Simulation summary

With r²SCAN, we obtain for a Ga atom (bonded to 4 O; to 5 O without the defect; 2.62 Å from the defect) at an O vacancy (charge 0; the missing O was bonded to 3 Ga; nearest metals Ga at 1.5 Å, Ga at 1.7 Å, Ga at 2.6 Å, Ga at 3.4 Å and Zn at 3.4 Å) in non-crystalline In–Ga–Zn oxide with [In]:[Ga]:[Zn] = 1:2:1 (remark: not checked against measurements; a learned potential made the glass; with the core hole its sign may differ) a Ga 1s XPS binding energy shift (initial-state approximation) referenced to the mean of all Ga sites in the defect-free film of -0.31 eV and a ΔEB(Ga 1s, initial state) with respect to the same site in the defect-free cell of -0.01 eV.
Calculations on the gas-phase dissociative ionization e⁻ + HfCl2(NEt2) → HfCl(NEt2) + Cl⁺ + 2 e⁻ with B2GP-PLYP-D3(BJ)//ωB97X-D3(BJ) (remark: not checked against measurements; the spin-orbit correction may lower a closed shell slightly too much) yield a thermochemical threshold Eth(0 K) of 18.08 eV.
Calculations on one Na atom on a free-standing h-BN monolayer with a four-atom vacancy (one B atom plus its three nearest neighbors removed) with HSE06+rVV10 on r²SCAN+rVV10 geometries (remark: not checked against measurements) yield a penetration barrier through the sheet from the landing site of 0.48 eV.
Calculations on the reaction Ru(EtCp)2 → C14H17Ru* + H* (by C-H scission; Ru(EtCp)2 = bis(ethylcyclopentadienyl)ruthenium) at a full inhibitor layer of trimethoxy(propyl)silane (bound by Si(nPr)(OMe)3 → SiC5H13O2* + CH2O* + ½ H2; 2.0 per nm²) on bare Mo(110) surface (simulation cell cross-section 1.54 nm²) with optB88-vdW//r²SCAN+rVV10 (remark: not checked against measurements; an unconfirmed saddle) yield a TS energy relative to separated reactants of 0.29 eV, an activation barrier relative to the adsorbed state of 1.26 eV and an inhibitor-induced shift in transition-state energy (inhibited minus uninhibited surface, each at its best site) of 2.77 eV.
With TASK on r²SCAN geometries, we obtain for Sb-doped 3C-SiC (F-43m, 4.5×10²⁰ cm⁻³, 0.926% of C sites substituted) (periodically repeated neutral dopants, lattice constants fixed at the undoped r2SCAN values, no SOC) (remark: the same calculation in HSE06 missed its lab check) a calculated shift in band-gap energy when the undoped host is given as many electrons, balanced by a uniform positive background charge of -0.014 eV, an optical effective mass of the undoped host with the same number of electrons added in a jellium background of 0.308 m_e and an unscreened plasma frequency of the undoped host with the same number of electrons in a jellium background of 1.42 eV.
Calculations on MoF6 adsorbed on Si-terminated Mo5Si3(110) with optB88-vdW//rev-vdW-DF2 (remark: the same calculation in rev-vdW-DF2 missed its lab check on binding energies) yield a Gibbs adsorption energy within the harmonic approximation at 200 °C and 10 Pa of -0.60 eV, a Gibbs adsorption energy within the harmonic approximation at 300 °C and 10 Pa of -0.38 eV and a Gibbs adsorption energy within the harmonic approximation at 400 °C and 10 Pa of -0.15 eV.
Calculations on Hacac adsorbed on Al-terminated RuAl(100) (Hacac: acetylacetone (enol)) with r²SCAN+rVV10//rev-vdW-DF2 (remark: the same calculation in rev-vdW-DF2 missed its lab check; some starts fell apart, so it may be short-lived) yield an energy of adsorption (negative = exothermic) of -2.64 eV and an E_form (ref. CH4(g), H2O(g), H2(g)) of 3.38 eV.
Calculations on a surface Si atom (bonded to 3 Si, and to Ta of the adsorbate; 0.4 Å below the adsorbate-free surface's top heavy atom) beside intact adsorbed TaCl5 on Si(100)-p(2×2) (clean, buckled dimers) (surface coverage 0.85 nm⁻²) with r²SCAN ΔSCF on r²SCAN+rVV10 geometries (remark: its lab check passed, but had no case like this; partly dissociated, with a bond stretched by over 18%; at best metastable, as a reacted form is lower) yield a Si 2p3/2 BE (vs. E_vac of the adsorbate-free surface, one-point calibration to experiment) of 104.06 eV, a Si 2p3/2 binding energy shift relative to the substrate peak of -0.19 eV, an initial-state part of BE(Si 2p3/2) − BE(substrate Si 2p3/2) of -0.19 eV and a screening component of the substrate-referenced silicon 2p3/2 binding-energy shift of 0.00 eV.
With r²SCAN, we obtain for the F interstitial neighboring the H interstitial in indium gallium zinc oxide in P2/m (Ga and Zn ordered in rows, charge 0, C1 symmetry, local vibrational mode: the 3rd highest of 6, a bend or wag of H across its bond to O) a fractional contribution of the defect's hydrogen atom to the kinetic energy of the mode of 0.88 and a fractional contribution to the kinetic energy of the mode from one oxygen atom located 2.31 Å from the defect fluorine of 0.04.
With r²SCAN, we obtain for an O atom (bonded to 3 In and 1 Zn at 2.08 to 2.25 Å) in amorphous In-Ga-Zn oxide (In:Ga:Zn = 4:2:3) (defect-free, quenched sample 5) (remark: such values missed their lab check; a learned potential made the glass) a NQCC C_Q for ¹⁷O of 2.06 MHz and an EFG tensor asymmetry of 0.66.
With r²SCAN, we obtain for chlorine at the coincidence-lattice interface of rhodium (111) with the titanium-terminated (111) face of TiN (most energetically favourable site, 1 impurity atom per 1.00 nm², cell matching 16:13, misorientation 13.9°, strain on TiN -0.4%/-0.4%) (remark: an idealized interface, with no sites tried inside the TiN) a minimum Cl-Ti distance from the solute of 2.31 Å, a minimum Cl-Rh distance from the solute of 2.33 Å, a Bader partial charge of the Cl impurity atom of -0.61 e, a magnetic moment of the Cl solute (Hirshfeld) of 0.00 Bohr magnetons and an atomic volume of the Cl solute (Voronoi) of 14.5 Å^3.
Calculations on interstitial O near the Al2O3/GaN(0001) interface (3.1 Å into the amorphous Al2O3 from interface 1, the Ga face, (0001), of GaN against Al2O3, bonded to 2 Al + 1 O at charge 0, bonded to 3 Al at charge -2, Fermi level at the VBM of GaN, against O2 molecules) with HISS (remark: one site in one model; not checked against measurements) yield a formation energy for a defect charge of 0 of 0.83 eV, a formation energy for a defect charge of -1 of 2.62 eV and a formation energy for a defect charge of -2 of 3.64 eV.